OFR2 run on Rb₂BaPtO₄ (space group I-4m2) finished: mean density of states in a window of roughly ±0.2 eV centred on E_F = 1.396 states/eV per atom
OFR2 run on Hf₂Ti₂CN (space group Cmmm) finished: mean density of states in a window of roughly ±0.2 eV centred on E_F = 0.508 states/eV per atom
r²SCAN run on Pb2BiNbO6 (space group P4/mmm) finished: mean density of states in a window of roughly ±0.2 eV centred on E_F = 0.181 states/eV per atom
GGA-PBEsol run on HfAuCd₂ (space group F-43m) finished: mean density of states in a window of roughly ±0.2 eV centred on E_F = 0.380 states/eV per atom, average Fermi velocity = 6.433 10⁵ m/s